Computed values

amorphous SiO2 with 4.1 OH/nm², reaction O-SiMe2(NMe2)* + H2O → O-SiMe2(OH)* + HNMe2 (co-reactant's ligand exchange; following O-H* + SiMe2(NMe2)2 → O-SiMe2(NMe2)* + HNMe2; the grafted Si is bonded to one O of the surface), 1.45 nm² supercell / RPBE//r2SCAN+rVV10 (remark: r2SCAN+rVV10 missed its lab check on barriers; a higher saddle may lie on the way; one patch of a glass that a learned potential made; the saddle covers only a later part of the step) / activation barrier from the adsorbed state: 1.04 eV / TS energy vs. separated reactants: 0.70 eV / barrier for the back reaction of the adsorbed products: 0.96 eV / overall barrier height, largest energy difference between any state and a later, higher one, counting desorption: 1.19 eV
bare Si(001)-(2×1) surface, biaxial strain +1.5%, reaction Ge2H6(g) → GeH3* + GeH3* (dissociative adsorption; the two halves go to facing atoms of two dimer rows) at whichever two nearby dimer atoms give the lowest path (bare Si and bare Si), 2.44 nm² supercell / r2SCAN+rVV10 (remark: this method missed its lab check on barriers; a barrierless path may exist; a spin crossing wasn't calculated; the path was followed in a higher electronic state) / activation barrier from the adsorbed state: 0.44 eV / TS energy vs. separated reactants: -0.07 eV / reverse barrier: 2.33 eV / overall reaction barrier, maximum energy rise from any state to a subsequent state: 0.44 eV